Calculated properties

formula  case  functional  remark  electric quadrupole coupling constant C_Q of the O-17 nucleus [MHz]
amorphous In-Zn-O with In:Zn = 1:1  O atom (bonded to 2 In and 2 Zn; 3.82 Å from the defect) at an O vacancy with one H 2.0 Å away (charge -1; as H on metal; the missing O was bonded to 3 In and 1 Zn; the metals nearest to the vacant site are Zn at 1.5 Å, In at 2.0 Å, In at 2.3 Å, In at 2.8 Å and In at 3.0 Å)  HSE06 on r²SCAN geometries  such values missed their lab check; a learned potential made the glass; it may ionize in a larger cell; metals trap two of the electrons, and in HSE06 such forms are almost never as stable as charge +1  -3.74
amorphous In-Zn-O with In:Zn = 2:1  O atom (bonded to 3 In; 3.64 Å from the defect) at interstitial H (charge +1; as a hydroxyl; nearest metals Zn at 2.4 Å, In at 2.6 Å, In at 2.8 Å, In at 2.9 Å and In at 3.0 Å)  HSE06 on r²SCAN geometries  such values missed their lab check; a learned potential made the glass; the structure isn't a minimum in HSE06  6.00